Computed values

- Ta2Nb2C5 [#8]: mBEEF (remark: doubtful: it includes the strain energy of another functional's geometry) energy of mixing from Ta4C5 and Nb4C5 in the I4/m structure -0.042 meV/atom